Calculated properties

ordered CdS$_{0.8}$Se$_{0.2}$ (#160), P = 4 GPa; PET-OMat-S (machine-learned potential) (remark: without LO-TO splitting); top optical phonon: 307 cm-1
barium diazide (BaN$_{6}$) (#70); PBEsol (remark: without LO-TO splitting); top optical phonon: 2151 cm-1
Y3As2Bi (P-3m1), -0.8% biaxial strain in the (0001) plane; r2SCAN (remark: without LO-TO splitting); top optical phonon: 205 cm-1
Co$_{3}$IrNb$_{2}$ (#166); HISS (remark: without LO-TO splitting); top optical phonon: 387 cm-1
TaNb3N4O4 (Cm); PBEsol (remark: without LO-TO splitting); top optical phonon: 919 cm-1
CuAg (#194); PBEsol (remark: without LO-TO splitting); top optical phonon: 283 cm-1
Cu$_{4}$Si (#121); r2SCAN (remark: without LO-TO splitting); top optical phonon: 445 cm-1
CsRbSr2P2 (P4mm); r2SCAN (remark: without LO-TO splitting); top optical phonon: 203 cm-1
B$_{4}$N$_{2}$AsP (#6); HSE12s (remark: without LO-TO splitting); top optical phonon: 1064 cm-1
PtSnZr$_{2}$Se$_{8}$ (#156), +3% biaxial strain in (0001), no Poisson relaxation; rVV10 (remark: without LO-TO splitting); top optical phonon: 224 cm-1
Al$_{2}$ScN$_{3}$ (#156), P = 16 GPa; PBEsol (remark: without LO-TO splitting); top optical phonon: 840 cm-1
hexagonal magnesium boronitride, -1.5% isotropic strain within the (0001) plane; rVV10 (remark: without LO-TO splitting); top optical phonon: 1803 cm-1